DFT-r2SCAN run on 4H-SiC [P63mc, hexagonal], pair made of a Mg substitutional on Si and F in an interstitial position (Mg_Si–F_i), 4H polytype, charge 0, Cs symmetry, local vibrational mode: the 4th highest of 6, mostly of atoms other than the defect's F and Mg, in a phonon gap (remark: its lab check passed, but had no case like this) finished: harmonic wavenumber = 695 cm-1, harmonic wavenumber (²⁶Mg in place of ²⁴Mg at the defect's Mg) = 694 cm-1
RPBE on r2SCAN geometries run on W2C (tungsten carbide) [P-31m, trigonal], Mn diffusion via vacancies, replacing tungsten, with a tungsten-site vacancy as its partner finished: magnetic moment of Mn (in the lowest state) = 2.49 μB
DFT-r2SCAN run on zincblende CdTe [F-43m, cubic], pair made of a Cd monovacancy and H in an interstitial position (V_Cd–H_i), charge +1, atom: Te with 3 Cd at 2.77 to 2.80 Å, 2.6 Å from the defect finished: Bader charge of Te (ground state) = -0.55 e, change in the Bader charge of Te (from the perfect crystal) = 0.05 e
ωB97M-V/SMD//B3LYP-D4 run on the aqueous cleavage of the Si-P bond of Si(OH)3-PH2 (a cluster model of phosphorus-doped silicon) by HF2⁻, 3 further explicit waters, etchant at 1 mol/L, associative path (remark: this method missed its lab check) finished: electronic energy of the reactant complex relative to the separated reactants = -61.1 kJ/mol, electronic energy of the first transition state relative to the separated reactants (Si-F forms) = -21.0 kJ/mol, electronic energy of the first intermediate relative to the separated reactants (adduct) = -44.8 kJ/mol, electronic energy of the second transition state relative to the separated reactants (Si-P breaks) = -13.7 kJ/mol, electronic energy of the second intermediate relative to the separated reactants (with the bond broken and a new group on the center) = -36.1 kJ/mol, electronic energy of the third transition state relative to the separated reactants (H transfer) = -21.5 kJ/mol
RPBE//rev-vdW-DF2 run on I abstraction by adsorbed Al(CH3CH(CH2)CH3)2 from CuI* to form Al(CH3CH(CH2)CH3)2I* and Cu* over θ phase CuAl2(101) terminated by Al and Cu (remark: only an estimate, as no saddle converged) finished: activation barrier from the separately adsorbed reactants = 0.40 eV
ωB97X-D3(BJ) run on gaseous MgPh2⁺, doublet, cation of: diphenylmagnesium finished: Hirshfeld charge on the Mg atom = 0.61 e, least positive Hirshfeld charge on one phenyl ligand = -0.21 e, most positive Hirshfeld charge on one phenyl ligand = 0.60 e, Hirshfeld spin population on the Mg atom = 0.01, lowest Hirshfeld spin population on one phenyl ligand = 0.00, highest Hirshfeld spin population on one phenyl ligand = 0.99
BEEF-vdW on rescaled rev-vdW-DF2 geometries run on outward F diffusion at the C49-TiSi2(021) surface with Si termination, axes a < c < b, 1.2 F atoms/nm², from its most stable site 2.37 to 4.73 Å deep to that up to 2.37 Å deep (remark: not checked against measurements; the real surface would probably be partly covered by its own adatoms; metastable, as a structure with a displaced host atom lies lower; a lower route may have been missed) finished: overall barrier (without zero-point energy) = 0.01 eV
optB88-vdW//rev-vdW-DF2 run on reaction Mo((CH3)3CN)2(N(CH3)2)2(g) + 2 SiH4(g) → MoSi2(s) + 2 CH3C(CH2)CH3(g) + 4 HCN(g) + 9 H2(g) (remark: this method missed its lab check, putting depositions too far uphill) finished: electronic reaction energy = 7.42 eV, reaction free energy with each gas at 1 bar (200 °C) = -1.89 eV, reaction free energy with each gas at 1 bar (300 °C) = -3.50 eV, reaction free energy with each gas at 1 bar (400 °C) = -5.12 eV
LAK on r2SCAN geometries run on indium gallium oxide (amorphous, 2 In per 1 Ga), O atom (bonded to 4 In at 2.11 to 2.28 Å), defect-free, melt-quenched sample 6 (remark: such values missed their lab check; a learned potential made the glass; the sign means little, as η is near 1) finished: quadrupole coupling C_Q of ¹⁷O = 1.89 MHz
DFT-r2SCAN run on gallium zinc oxide (amorphous, 1 Ga per 2 Zn), Zn atom (bonded to 4 O; 3.74 Å from the defect) at interstitial H (charge -1; as H on metal; nearest metals Zn at 1.7 Å, Ga at 1.7 Å, Zn at 2.7 Å, Zn at 3.0 Å and Zn at 3.1 Å) (remark: such values missed their lab check; a learned potential made the glass; usually not the lowest form at this charge) finished: quadrupole coupling C_Q of ⁶⁷Zn = 32.0 MHz, field-gradient asymmetry η = 0.14
optB88-vdW//rev-vdW-DF2 run on SiH2CH3 adsorbed on Ru/Si-terminated CsCl-type RuSi(110) precovered with 6.2 CO per nm², lateral cell area: 0.97 nm² (remark: the same calculation in rev-vdW-DF2 missed its lab check on clean surfaces) finished: formation energy (against CH4(g), SiH4(g) and H2(g)) = -0.80 eV, change in adsorption energy from the clean surface (positive if weaker) = 0.24 eV
ωB97X-D3(BJ) run on transition state for protolytic cleavage in the gas-phase reaction of AlH(CH3)2 and CH3CH(CH3)OH to form AlH(CH3CH(CH3)O)(CH3) plus CH4, S = 0 pathway finished: H-C distance (forming bond) = 1.47 Å, H-C Mayer bond order (forming bond) = 0.39